Calculated properties

Formula  Symmetry  Case  Theory  Result  observed
potassium barium niobium oxide K₄BaNb₅O₁₅  C2/m  -  r²SCAN  net magnetization 0.00 μB per atom  -
Cu₂MgO₈P₂  P1  -  r2SCAN+U  net magnetization 0.00 μB per atom  -
LaRhIn intermetallic  P6̄2m  -  GGA-PBEsol  modulus of rigidity 28 GPa; Young modulus 75 GPa  -
titanium zinc nitride Ti₄ZnN₂  Cmcm  -  r²SCAN  average volume per atom 12.3 Å3/atom  -
AlCdSbTe  R3m  -  HSE  calculated direct band gap 1.62 eV; crystal density 5.03 g/cm3  -
Th₄Pd₁₅Cd intermetallic  P4/mmm  (113)-oriented surface  r²SCAN  surface energy per unit area 1.49 J/m2  -
CTeY₂  R3̄m  -  HSE  bulk modulus calculated with the HSE06 hybrid functional 91.9 GPa; shear modulus calculated with the HSE06 hybrid functional 62 GPa; Young's modulus calculated with HSE06 151 GPa  -
manganese gallium germanide MnGaGe  P4/nmm  (112)-oriented surface  r²SCAN  E_vac − EF 4.27 eV  -
gamma-copper molybdate  -  -  r2SCAN+U  B0 96 GPa  CuMoO4 (γ, P-1): bulk modulus = 62 GPa (second-order Birch-Murnaghan fit, B' fixed at 4, high-pressure powder XRD)
cesium hexachloroplumbate(IV)  Fm3̄m  -  HSE  calculated energy gap 2.43 eV  -
manganese platinum selenide MnPt₂Se₆  C2/m  -  HSE  calculated direct band gap 0.70 eV; calculated band gap with SOC 0.62 eV  -
Mo2Mn3Si  P63/mmc  -  r²SCAN  ΔEf -0.15 eV per atom  -